Calculated properties

Calculations on the V_S defect in Hf2N2S (space group P-3m1) with r2SCAN with HSE06 band edges (remark: further charges may be stable) yield a zero-phonon line for hole capture in charge state +1 of 1.20 eV, a reorganization energy for hole capture by the q = +1 defect of 0.47 eV, a mean phonon energy of the q → q + 1 hole-capture transition with q = +1 of 45 meV, a lower bound on the Huang–Rhys factor S for hole capture in charge state +1 of 10.5, a ΔE_b (classical, nonradiative hole capture, q = +1) of 0.29 eV and a luminescence peak if a centre of charge +1 captures a hole radiatively of 0.74 eV.
With r2SCAN+rVV10 with HSE06 band edges, we obtain for the F_O defect in ScOCl (space group Pmmn) (remark: further charges may be stable) a zero-phonon line for hole capture in charge state 0 of 4.78 eV, a reorganization energy for hole capture by the q = 0 defect of 0.82 eV, a mean phonon energy of the q → q + 1 hole-capture transition with q = 0 of 58 meV, a lower bound on the Huang–Rhys factor S for hole capture in charge state 0 of 14.2, a ΔE_b (classical, nonradiative hole capture, q = 0) of 4.80 eV and a luminescence peak if a centre of charge 0 captures a hole radiatively of 3.96 eV.